alpha-Fe2O3 (R-3c) by DFT (PBEsol) (remark: doubtful: the run may have ended in a false, metastable or unconverged electronic or spin state) => max. atomic spin moment ms 2.984 μB; vs observed: ordered moment 4.9 μB (α, for Fe)
FeTiLa₂O₆ (P4/mmm) by DFT-LDA (remark: doubtful) => max. atomic spin moment ms 0.837 μB
AlNi₄Si₃ (Pmc2₁) by DFT (PBE) => max. atomic spin moment ms 0.000 μB
CaMn₂SbBi (P3m1), ε = +1.6% along [112̄0], all other strain components zero by DFT (PBEsol) => max. atomic spin moment ms 3.825 μB